tetragonal CaPtPdAl2 in P4/nmm, No. 129, neutral Pt antisite on the Al site (4-fold site), 30-atom supercell by r²SCAN → density of states within about 0.4 eV of the Fermi level 0.424 states/eV per atom
tetragonal TiNb4C4 in I4/m, No. 87 by PBEsol → elastic constant C33 552.8 GPa, elastic constant C44 132.4 GPa, Poisson's ratio (Hill average) 0.235, longitudinal speed of sound in a polycrystal 7.914 km/s, transverse speed of sound in a polycrystal 4.660 km/s, elastic Debye temperature 671.9 K
A15 V3Pd in Pm-3n, W substituting for Pd, 1 in 8 by PBEsol → substitution energy 0.15 eV
tetragonal Ba2Sr2Cu in P4/mmm, No. 123, Au on the Cu site, 12.5% Au doping by v2-sregTM → density of states within about 0.4 eV of the Fermi level 1.136 states/eV per atom
Ti3Ir2Si3 in Cmcm, Ru substituting for Ir, 1 in 12 by HSE06 → density of states within about 0.4 eV of the Fermi level 0.451 states/eV per atom
RuRhCo in I4mm, (110) surface, 9.3 Å film by PBEsol (remark: doubtful) → work function 5.06 eV
tetragonal TiV2Co9 in P4/mmm, No. 123, neutral Co-site vacancy (site 1 of 4), 48-atom supercell by PBEsol → density of states within about 0.4 eV of the Fermi level 1.166 states/eV per atom
orthorhombic Sn2Si2CGe3 in Cmm2, No. 35 by rMS-RPBEl (remark: doubtful: it includes the strain energy of another functional's geometry) → formation energy 0.27 eV/atom